1. standard-density a-SiO$_2$ network prepared by the bond-switch technique, one CO2 molecule, one cell, at the bottleneck, ring composition Si7O7, d(center–nearest atom, pristine glass) = 2.5 Å, contact d$_{min}$(O···O) = 2.49 Å: PBE0-D3(BJ) on r2SCAN+rVV10 geometries (remark: not checked against measurements; the glass is a bond-switching model) activation energy for permeation, from the gas phase to the top of the easiest path through the glass 0.65 eV, energy barrier for diffusion along the easiest path through the glass (highest point minus lowest-energy site) 1.11 eV